Computed values

- oxygen vacancy (V_O) close to the interface between amorphous ZrO2 and amorphous SiO2, 4.0 Å into the amorphous ZrO2 from interface 2, at a site bonded to 3 Zr: HISS (remark: one site in one model; the same calculation in HSE06 missed its lab check) thermodynamic charge-state transition energy (+1/0) measured from the valence band top of amorphous ZrO2 4.11 eV
- O vacancy with added H near the amorphous ZrO2/amorphous Al2O3 interface, 0.1 Å into the amorphous Al2O3 from interface 1: HISS (remark: one site in one model; a metastable level in HSE06; the passivant doesn't stay bonded at the defect; the defect moves or rebonds away from this site; a nearby site is lower; a lower state of another sort isn't counted; includes a wider rearrangement of the stack; the same calculation in HSE06 missed its lab check) thermodynamic charge-state transition energy (+2/+1) measured from the valence band top of amorphous ZrO2 3.01 eV